First-principles data

r2SCAN molecular dynamics run on (100) face of Si₀.₅Ge₀.₅ with a dimer reconstruction of 2×1 periodicity and one chemisorbed chlorine per dimer atom, recoil ejection of GeCl from the surface, kick 50° from the outward normal at a random open azimuth to the group GeCl as a whole, which has 2 Ge-Ge and 1 Ge-Si bonds to the surface and whose Ge lies 2.05 Å below the highest atom, 1.22 nm² cell at 0 K, one trajectory after a recoil of 8.153 eV finished: normal kinetic energy of GeCl at 216.6 fs = 1.12 eV, normal kinetic energy of GeCl at 254.24 fs = 0.94 eV, normal kinetic energy of GeCl at 293.99 fs = 0.66 eV, normal kinetic energy of GeCl at 345.49 fs = 0.44 eV, normal kinetic energy of GeCl at 405.11 fs = 0.39 eV